| Compound | System | Functional | Remark | Mixing enthalpy ΔH_mix with respect to InGaSeTe and InGaSTe in the same 2D structure [meV per atom] |
|---|---|---|---|---|
| In₃Ga₃Se₂STe₃ | isolated sheet | PBEsol | doubtful: the cell and its end members may not have kept one structure | -1.801 |
| In₂Ga₂SeSTe₂ | isolated sheet | rSCAN | doubtful: it includes the strain energy of another functional's geometry | -0.688 |